Calculated properties

Compound	Space group	Method	Result
Ga3Al5	Cmmm, no. 65	r²SCAN	mean Bader charge (Ga) -0.67 e; mean Bader charge (Al) 0.40 e
RbKSnSeS2	P-1, no. 2	r²SCAN+rVV10	field gradient Vzz (Rb) 2.74 ×10²¹ V/m²; field gradient's asymmetry (Rb) 0.92; quadrupole coupling size (Rb) 8.84 MHz; highest NQR line (Rb) 5.00 MHz; field gradient Vzz (K) 0.72 ×10²¹ V/m²; field gradient's asymmetry (K) 0.11
Ni4RhPd4	I4/mmm	r²SCAN	nearest neighbours (Ni–Pd) 2.60 Å; nearest neighbours (Rh–Pd) 2.60 Å
BaCaMgBi2	Cmc21	r²SCAN+rVV10	hole mass (along c) 0.11 m_e; hole mass (along b) 0.66 m_e; hole mass (along a) 0.73 m_e
TaW2Mo	Immm, no. 71	r²SCAN	mean Bader basin volume (Ta) 14.4 Å³; mean Bader basin volume (W) 17.3 Å³; mean Bader basin volume (Mo) 15.9 Å³
La8Co4Ag	C2/m, no. 12	r²SCAN	electrons per atom (filled shells, La 5d) 2.3; band centre from the Fermi level (filled shells, La 5d) -1.51 eV; electrons per atom (filled shells, La 4f) 0.2; band centre from the Fermi level (filled shells, La 4f) -1.47 eV; electrons per atom (filled shells, Co 3d) 7.9; band centre from the Fermi level (filled shells, Co 3d) -1.64 eV
MgCu5Al7	Imm2, no. 44	r²SCAN	unscreened plasma energy of free electrons 5.28 eV; least unscreened plasma energy over polarisations 4.96 eV; lowest plasmon 15.76 eV; plasmonic quality −ε1/ε2 at 633 nm 0.18; sunlight absorbed by an opaque piece 28 %; daylight through a 10 nm film 10 %
SnGeS3	P21/c	r²SCAN+rVV10	electrons per atom (filled shells, Sn 5s) 1.9; band centre from the valence band top (filled shells, Sn 5s) -5.20 eV; electrons per atom (filled shells, Sn 5p) 1.6; electrons per atom (filled shells, Ge 4s) 1.2; band centre from the valence band top (filled shells, Ge 4s) -10.70 eV; electrons per atom (filled shells, Ge 4p) 2.2
KCuPaSe3	Cmcm, no. 63	r²SCAN+rVV10	energy of formation -1.36 eV/atom
Zn4SiS6	Cc, no. 9	r²SCAN	hole mass (at 9° from a) 0.55 m_e; hole mass (along b) 1.2 m_e; hole mass (at 9° from the normal to the ab plane) 2.1 m_e
CoNiPd2	P4/mmm	r²SCAN	energy of formation 0.05 eV/atom
La2Co2Zn3	C2/m, no. 12	r²SCAN	quadrupole coupling size (Co) 22.4 MHz; highest NQR line (Co) 4.74 MHz